DFT results

Within PBEsol, AlInP2 in P-4m2 is found to have a density of 3.718 g/cm^3, an average nearest-neighbor distance of 2.420 Å, an average distance between In and its 4 nearest neighbours of 2.527 Å and an average distance between Al and its 4 nearest neighbours of 2.385 Å.
Within PBE, the β-elemental tin(1 0 0) surface (11.9 Å thick film) is found to have a γ_surf of 0.39 J m-2. Experimentally, Sn (I41/amd) has a mean surface energy of 0.673 J/m² (at melting point, in vacuum, zero creep).